Relaxed structures from a DFT study of Bi on As's site at the Ga core of the perfect 60° dislocation in GaAs (F-43m)

They can include metastable forms and reference structures, such as a clean host or a free molecule. Learned potentials proposed many of the starting structures, and made any amorphous part.

The defect in the dipole's cell (As287BiGa288), relaxed in r2SCAN:
576
Lattice="18.9511 -19.7375 -0.8986 22.6495 19.7375 0.508 0 0 16.0337" pbc="T T T"
As 24.801 -0.431 -0.215
Ga 26.994 0.552 -0.193
As 23.021 -3.709 0.012
Ga 18.338 -2.88 -0.002
Ga 25.33 -2.873 0.014
Ga 23.181 -6.175 0.143
As 16.102 -3.753 0.086
As 20.648 -16.859 0.212
Ga 23.027 -16.028 0.208
As 23.19 -13.562 0.238
As 25.606 -10.285 0.233
Ga 20.93 -9.454 0.225
As 20.875 -6.993 0.165
As 27.958 -6.942 0.213
Ga 16.27 -6.193 0.225
As 30.364 -3.502 0.238
Ga 16.133 -16.032 0.273
As 16.282 -13.577 0.33
Ga 25.554 -12.774 0.254
Ga 18.585 -12.739 0.269
As 18.626 -10.284 0.269
Ga 27.954 -9.457 0.275
Ga 30.311 -6.042 0.296
Ga 14.073 -9.475 0.389
As 14.014 -7.054 0.392
Ga 11.645 -3.017 0.418
As 11.137 -0.642 0.382
As 11.788 -10.282 0.514
Ga 32.899 -2.747 0.499
Ga 9.475 -6.366 0.624
As 7.162 -7.044 0.728
As 9.471 -3.984 0.747
As 40.428 -0.433 0.666
Ga 35.934 0.447 0.703
As 33.53 -0.322 0.753
As 36.473 2.874 0.842
Ga 5.169 -2.855 0.878
Ga 1.199 0.444 1.05
Ga 32.148 3.979 1.01
Ga 34.449 7.051 0.964
As 5.707 -0.44 1.075
Ga 8.132 0.329 1.068
As 8.823 2.74 1.139
As 29.91 3.114 1.14
As 32.135 6.367 1.063
Ga 27.559 7.088 1.245
Ga 29.814 10.288 1.167
Ga 11.358 3.445 1.265
As 11.316 5.995 1.251
Ga 13.652 6.914 1.327
As 13.659 9.434 1.278
As 27.521 9.506 1.261
Ga 25.33 13.592 1.342
Ga 25.43 3.773 1.42
As 18.404 6.152 1.406
As 25.306 6.212 1.359
Ga 20.709 6.985 1.402
As 20.668 9.446 1.376
Ga 16.002 10.266 1.35
Ga 22.971 10.287 1.351
As 23.026 12.743 1.381
As 16.066 12.755 1.357
Ga 18.425 13.557 1.399
As 25.502 16.043 1.422
As 14.445 -0.546 1.543
As 16.251 2.832 1.46
As 23.205 2.863 1.503
Ga 18.552 3.686 1.489
As 18.623 16.022 1.461
Ga 20.997 16.868 1.468
Ga 16.673 0.384 1.665
Ga 23.594 0.419 1.735
As 21.344 -0.443 1.753
As 28.273 -0.355 1.797
As 19.52 -3.719 2.024
Ga 21.795 -2.882 1.985
As 26.603 -3.663 2.067
Ga 14.933 -2.93 2.072
Ga 28.943 -2.779 2.131
Ga 30.271 0.908 2.065
Ga 19.543 -16.021 2.226
Ga 22.043 -12.735 2.243
As 22.095 -10.27 2.231
Ga 24.425 -9.457 2.226
As 17.422 -7.014 2.229
As 24.39 -6.98 2.163
Ga 19.699 -6.173 2.161
Ga 26.718 -6.146 2.189
As 17.208 -16.88 2.264
As 19.714 -13.563 2.265
Ga 15.185 -12.726 2.348
As 29.12 -10.33 2.298
Ga 17.486 -9.459 2.278
As 31.486 -6.915 2.326
As 15.201 -10.292 2.377
Ga 12.872 -6.262 2.414
As 12.75 -3.85 2.401
Ga 10.64 -9.517 2.541
Ga 33.858 -6.129 2.459
As 34.022 -3.642 2.515
As 10.614 -7.12 2.6
Ga 36.458 -2.861 2.574
As 36.982 -0.43 2.696
Ga 39.361 0.425 2.683
Ga 6.073 -6.204 2.757
Ga 8.459 -3.095 2.793
Ga 32.575 0.734 2.785
As 6.157 -3.774 2.857
Ga 35.469 3.793 2.864
As 35.543 6.215 2.946
As 2.27 -0.413 3.048
As 33.177 3.09 2.982
As 9.045 -0.728 3.095
Ga 4.649 0.437 3.077
As 5.206 2.862 3.109
Ga 7.654 3.616 3.139
Ga 30.997 7.121 3.09
As 30.965 9.522 3.148
Ga 28.762 3.908 3.161
As 7.761 6.107 3.164
As 28.718 6.316 3.227
Ga 10.141 6.88 3.236
As 12.668 2.701 3.307
Ga 12.492 10.298 3.267
Ga 26.392 10.313 3.281
As 26.424 12.748 3.33
Ga 13.146 0.232 3.425
As 26.596 2.92 3.415
Ga 14.987 3.632 3.421
As 14.879 6.117 3.355
As 21.879 6.164 3.412
Ga 17.205 6.964 3.397
Ga 24.153 7.023 3.365
As 17.18 9.442 3.363
As 24.108 9.469 3.351
Ga 19.507 10.265 3.381
As 19.571 12.731 3.4
Ga 21.899 13.57 3.395
Ga 24.432 16.892 3.442
As 19.761 2.859 3.519
Ga 22.033 3.707 3.489
As 22.096 16.027 3.462
As 17.89 -0.448 3.72
Ga 20.145 0.411 3.713
Ga 27.039 0.501 3.729
As 24.818 -0.431 3.775
As 23.015 -3.709 4.021
Ga 18.336 -2.881 4.006
Ga 25.319 -2.867 4.024
As 16.101 -3.755 4.094
As 20.65 -16.859 4.222
Ga 23.029 -16.026 4.217
As 23.192 -13.559 4.247
As 25.609 -10.278 4.241
Ga 20.93 -9.453 4.233
As 20.876 -6.992 4.173
As 27.96 -6.926 4.219
Ga 16.269 -6.195 4.233
Ga 23.182 -6.173 4.151
As 30.34 -3.441 4.203
Ga 16.127 -16.033 4.28
As 16.278 -13.579 4.338
Ga 25.556 -12.769 4.262
Ga 18.583 -12.74 4.276
As 18.626 -10.284 4.277
Ga 27.956 -9.446 4.281
Ga 30.302 -6 4.286
Ga 14.07 -9.478 4.397
As 14.013 -7.057 4.4
Ga 11.645 -3.018 4.426
As 11.137 -0.643 4.388
As 11.786 -10.286 4.522
Ga 32.879 -2.736 4.508
Ga 9.475 -6.368 4.632
As 7.161 -7.047 4.736
As 40.431 -0.434 4.678
As 33.502 -0.314 4.749
Ga 35.915 0.448 4.706
As 9.47 -3.986 4.755
As 36.464 2.871 4.849
Ga 5.169 -2.854 4.886
Ga 32.14 3.973 5.018
Ga 34.446 7.046 4.971
As 5.707 -0.439 5.084
Ga 8.132 0.329 5.077
Ga 1.201 0.444 5.06
As 8.823 2.74 5.148
As 29.903 3.115 5.15
As 32.132 6.362 5.07
Ga 27.56 7.08 5.248
Ga 29.814 10.284 5.174
Ga 11.358 3.444 5.274
As 11.317 5.994 5.26
Ga 13.653 6.913 5.338
As 13.662 9.432 5.29
As 27.522 9.5 5.267
Ga 25.442 3.751 5.411
As 18.403 6.152 5.415
As 25.31 6.197 5.358
Ga 20.707 6.985 5.41
As 20.667 9.447 5.385
Ga 16.003 10.267 5.36
Ga 22.968 10.293 5.36
As 23.025 12.747 5.39
As 16.067 12.757 5.368
Ga 18.426 13.557 5.409
Ga 25.33 13.594 5.351
As 25.502 16.044 5.431
As 16.249 2.831 5.468
As 23.208 2.864 5.506
Ga 18.549 3.687 5.496
As 18.624 16.022 5.472
Ga 20.998 16.867 5.478
As 14.439 -0.548 5.551
Ga 16.665 0.383 5.674
Ga 23.612 0.422 5.732
As 21.357 -0.44 5.753
As 28.278 -0.361 5.761
As 19.519 -3.718 6.033
Ga 21.793 -2.88 5.993
As 26.604 -3.658 6.072
Ga 14.933 -2.931 6.08
Ga 28.949 -2.774 6.133
Ga 30.267 0.907 6.069
Ga 19.54 -16.021 6.233
As 22.095 -10.269 6.239
Ga 24.426 -9.455 6.235
As 17.422 -7.014 6.237
As 24.391 -6.979 6.171
Ga 19.7 -6.172 6.169
Ga 26.717 -6.14 6.198
As 17.203 -16.88 6.27
As 19.713 -13.563 6.273
Ga 22.042 -12.734 6.251
As 29.12 -10.324 6.304
Ga 17.485 -9.459 6.286
As 31.479 -6.893 6.319
Ga 15.183 -12.727 6.356
As 15.201 -10.293 6.385
Ga 12.871 -6.264 6.422
As 12.75 -3.851 6.409
Ga 10.64 -9.518 6.549
Ga 33.855 -6.123 6.466
As 34.015 -3.636 6.519
As 10.614 -7.121 6.608
Ga 36.452 -2.86 6.581
As 36.969 -0.428 6.699
Ga 39.353 0.424 6.689
Ga 6.074 -6.204 6.764
Ga 8.46 -3.095 6.801
Ga 32.569 0.734 6.797
As 6.158 -3.774 6.865
Ga 35.464 3.792 6.873
As 33.172 3.089 6.991
As 35.541 6.214 6.954
As 9.046 -0.728 7.103
As 2.272 -0.413 7.057
Ga 4.65 0.437 7.087
As 5.208 2.863 7.117
Ga 7.655 3.617 7.147
Ga 30.997 7.12 7.098
Ga 28.759 3.91 7.172
As 7.762 6.109 7.171
As 28.718 6.317 7.234
Ga 10.141 6.883 7.243
As 30.965 9.521 7.156
As 12.668 2.7 7.316
Ga 12.489 10.311 7.269
Ga 26.393 10.311 7.287
As 26.425 12.746 7.337
Ga 13.146 0.231 7.436
As 26.593 2.923 7.418
Ga 14.988 3.629 7.43
As 14.881 6.114 7.363
As 21.879 6.164 7.417
Ga 17.206 6.964 7.406
Ga 24.154 7.023 7.36
As 17.181 9.441 7.371
As 24.109 9.469 7.353
Ga 19.509 10.265 7.39
As 19.573 12.73 7.409
Ga 21.9 13.569 7.405
As 19.76 2.86 7.523
Ga 22.033 3.707 7.492
As 22.098 16.026 7.472
Ga 24.433 16.892 7.451
As 17.888 -0.449 7.722
Ga 20.142 0.412 7.709
Ga 27.04 0.503 7.688
As 24.818 -0.429 7.776
As 23.015 -3.709 8.028
Ga 18.336 -2.881 8.015
Ga 25.318 -2.866 8.027
As 16.1 -3.755 8.103
As 20.649 -16.859 8.228
Ga 23.029 -16.026 8.225
As 25.609 -10.278 8.249
Ga 20.93 -9.453 8.241
As 20.876 -6.992 8.181
As 27.96 -6.927 8.226
Ga 16.269 -6.195 8.241
Ga 23.183 -6.173 8.16
As 30.339 -3.44 8.211
Ga 16.125 -16.033 8.287
As 16.278 -13.579 8.345
As 23.192 -13.559 8.254
Ga 25.556 -12.769 8.27
Ga 18.583 -12.74 8.284
As 18.626 -10.284 8.285
Ga 27.956 -9.447 8.289
Ga 30.302 -6.001 8.292
Ga 14.071 -9.478 8.405
As 14.013 -7.056 8.408
Ga 11.645 -3.018 8.434
As 11.137 -0.643 8.399
As 11.786 -10.285 8.53
Ga 32.878 -2.735 8.517
Ga 9.475 -6.367 8.639
As 7.162 -7.045 8.743
As 40.428 -0.434 8.682
Ga 35.911 0.449 8.715
As 9.471 -3.985 8.763
As 33.497 -0.311 8.762
Ga 5.17 -2.856 8.895
As 36.462 2.872 8.858
Ga 32.14 3.974 9.028
Ga 34.446 7.047 8.98
As 5.708 -0.44 9.092
Ga 8.133 0.329 9.085
Ga 1.2 0.444 9.066
As 32.132 6.363 9.079
As 8.824 2.74 9.156
As 29.903 3.115 9.158
Ga 29.815 10.287 9.181
Ga 11.358 3.444 9.282
As 11.317 5.994 9.267
Ga 13.653 6.912 9.341
Ga 27.563 7.083 9.256
As 13.662 9.431 9.288
As 27.523 9.502 9.275
Ga 25.429 3.777 9.401
As 18.405 6.152 9.423
As 25.306 6.214 9.358
Ga 20.71 6.984 9.418
As 20.669 9.446 9.393
Ga 16.003 10.267 9.366
Ga 22.972 10.286 9.368
As 23.027 12.742 9.399
As 16.066 12.757 9.372
Ga 18.425 13.558 9.415
Ga 25.331 13.592 9.359
As 25.503 16.043 9.439
As 16.252 2.832 9.478
As 23.205 2.866 9.509
Ga 18.553 3.686 9.505
As 18.623 16.022 9.477
Ga 20.997 16.868 9.485
As 14.445 -0.545 9.561
As 28.27 -0.361 9.716
Ga 16.674 0.384 9.684
Ga 23.583 0.42 9.722
As 21.337 -0.445 9.75
As 19.52 -3.718 10.042
Ga 21.795 -2.882 10.003
As 26.602 -3.666 10.077
Ga 14.934 -2.929 10.089
Ga 28.94 -2.785 10.139
Ga 30.258 0.903 10.076
Ga 19.541 -16.021 10.24
As 22.095 -10.27 10.247
Ga 24.425 -9.458 10.243
As 17.422 -7.013 10.245
As 24.39 -6.982 10.18
Ga 19.699 -6.173 10.177
Ga 26.719 -6.149 10.209
As 17.205 -16.88 10.276
As 19.713 -13.563 10.28
Ga 22.042 -12.735 10.259
As 29.12 -10.33 10.31
Ga 17.486 -9.459 10.294
As 31.487 -6.918 10.313
Ga 15.185 -12.726 10.364
As 15.202 -10.292 10.393
Ga 12.872 -6.261 10.43
As 12.751 -3.849 10.418
Ga 33.856 -6.128 10.471
As 34.018 -3.64 10.524
Ga 10.642 -9.514 10.557
As 10.615 -7.117 10.616
Ga 36.454 -2.861 10.588
As 36.974 -0.429 10.703
Ga 39.356 0.425 10.695
Ga 6.074 -6.205 10.773
Ga 8.461 -3.095 10.81
Ga 32.561 0.737 10.813
As 6.158 -3.774 10.873
Ga 35.464 3.793 10.883
As 33.171 3.093 11.004
As 35.543 6.216 10.962
As 9.046 -0.728 11.111
As 2.27 -0.414 11.064
Ga 4.649 0.436 11.094
As 5.206 2.862 11.125
Ga 31 7.127 11.106
Ga 7.654 3.616 11.155
Ga 28.776 3.913 11.182
As 7.761 6.106 11.179
As 28.721 6.321 11.244
As 30.966 9.527 11.163
As 12.669 2.701 11.324
Ga 10.14 6.88 11.25
Ga 12.493 10.296 11.27
Ga 26.394 10.311 11.296
As 26.425 12.745 11.346
Ga 13.147 0.232 11.444
As 26.581 2.98 11.407
Ga 14.989 3.632 11.439
As 14.88 6.117 11.371
As 21.882 6.164 11.427
Ga 17.206 6.964 11.414
Ga 24.158 7.015 11.377
As 17.18 9.442 11.379
As 24.112 9.463 11.365
Ga 19.508 10.264 11.398
As 19.571 12.73 11.416
Ga 21.9 13.568 11.413
Ga 26.939 0.573 11.547
As 19.765 2.859 11.534
Ga 22.037 3.708 11.501
As 22.097 16.025 11.478
Ga 24.432 16.892 11.458
As 17.898 -0.445 11.736
Ga 20.157 0.412 11.726
As 24.777 -0.441 11.758
As 23.02 -3.711 12.04
Ga 18.339 -2.878 12.024
Ga 25.33 -2.879 12.039
As 16.103 -3.751 12.112
As 20.647 -16.86 12.236
Ga 23.027 -16.028 12.233
Ga 20.929 -9.454 12.249
As 20.874 -6.993 12.189
As 27.959 -6.941 12.235
Ga 16.272 -6.19 12.25
Ga 23.181 -6.177 12.168
As 30.36 -3.506 12.199
Ga 16.13 -16.032 12.293
As 23.19 -13.562 12.262
Ga 25.554 -12.774 12.277
Ga 18.584 -12.739 12.292
As 18.626 -10.284 12.293
As 25.606 -10.285 12.257
Ga 27.954 -9.456 12.296
Ga 30.315 -6.041 12.284
As 16.28 -13.577 12.353
Ga 14.077 -9.47 12.413
As 14.016 -7.05 12.417
Ga 11.645 -3.017 12.443
As 11.137 -0.643 12.407
As 11.794 -10.272 12.539
Ga 32.882 -2.749 12.526
Ga 9.475 -6.367 12.648
As 40.428 -0.434 12.69
Ga 35.917 0.448 12.718
As 7.162 -7.045 12.753
As 9.471 -3.985 12.772
As 33.507 -0.318 12.766
Ga 5.169 -2.855 12.903
As 36.469 2.873 12.865
Ga 32.159 4.01 13.039
Ga 34.46 7.063 12.988
As 5.707 -0.44 13.1
Ga 8.132 0.329 13.093
Ga 1.199 0.443 13.074
As 32.146 6.392 13.089
As 8.823 2.74 13.164
As 29.923 3.164 13.181
Ga 29.815 10.286 13.191
Ga 11.358 3.445 13.29
As 11.316 5.995 13.276
Ga 27.563 7.082 13.267
As 13.659 9.434 13.301
As 27.522 9.501 13.284
Ga 25.434 3.753 13.44
As 18.405 6.152 13.432
As 25.313 6.198 13.377
Ga 13.652 6.914 13.352
Ga 20.71 6.984 13.427
As 20.669 9.446 13.402
Ga 16.002 10.266 13.374
Ga 22.972 10.287 13.377
As 23.026 12.743 13.407
As 16.065 12.755 13.38
Ga 18.424 13.557 13.424
Ga 25.331 13.592 13.367
As 25.502 16.043 13.447
As 16.253 2.833 13.486
As 23.205 2.864 13.523
Ga 18.554 3.686 13.514
As 18.623 16.022 13.485
Ga 20.997 16.867 13.493
As 14.445 -0.545 13.569
Bi 28.269 -0.43 13.712
Ga 16.673 0.385 13.692
As 21.367 -0.438 13.771
Ga 23.623 0.427 13.75
Ga 21.798 -2.879 14.013
As 19.523 -3.715 14.05
As 26.604 -3.715 14.097
Ga 14.934 -2.928 14.098
Ga 30.396 0.991 14.115
Ga 19.539 -16.023 14.249
As 24.374 -7.005 14.189
Ga 19.703 -6.169 14.186
Ga 26.698 -6.183 14.217
Ga 29.014 -2.993 14.19
As 17.203 -16.881 14.286
As 19.709 -13.566 14.289
Ga 22.038 -12.742 14.268
As 22.087 -10.279 14.256
As 29.119 -10.329 14.321
Ga 17.491 -9.453 14.303
Ga 24.416 -9.475 14.252
As 17.426 -7.009 14.254
As 31.48 -6.908 14.338
Ga 15.197 -12.714 14.374
As 15.208 -10.283 14.403
Ga 12.873 -6.261 14.44
As 12.751 -3.849 14.427
Ga 33.855 -6.133 14.482
As 34.023 -3.646 14.532
Ga 10.642 -9.514 14.567
As 10.615 -7.117 14.626
Ga 36.458 -2.861 14.597
As 36.973 -0.429 14.712
Ga 39.355 0.424 14.703
Ga 6.074 -6.204 14.781
Ga 8.46 -3.095 14.818
Ga 32.66 0.774 14.835
As 6.158 -3.774 14.882
Ga 35.498 3.82 14.891
As 33.213 3.131 15.008
As 35.558 6.236 14.972
As 9.046 -0.728 15.12
As 2.27 -0.413 15.073
Ga 4.649 0.436 15.103
As 5.206 2.862 15.133
Ga 30.998 7.127 15.118
Ga 7.654 3.616 15.163
Ga 28.759 3.922 15.198
As 7.76 6.106 15.188
As 30.967 9.527 15.175
As 12.668 2.702 15.333
As 28.717 6.327 15.259
Ga 10.14 6.881 15.26
Ga 12.491 10.303 15.286
Ga 26.393 10.311 15.305
Ga 14.988 3.632 15.447
As 14.879 6.117 15.38
As 21.881 6.163 15.436
Ga 17.206 6.964 15.422
Ga 24.157 7.017 15.386
As 17.179 9.442 15.388
As 24.111 9.464 15.373
Ga 19.508 10.265 15.406
As 19.571 12.73 15.425
As 26.425 12.746 15.354
Ga 21.9 13.568 15.421
Ga 13.147 0.232 15.452
As 19.764 2.858 15.543
As 26.584 2.954 15.463
Ga 22.036 3.706 15.516
As 22.096 16.026 15.487
Ga 24.432 16.892 15.467
As 17.898 -0.446 15.742
Ga 20.156 0.411 15.733
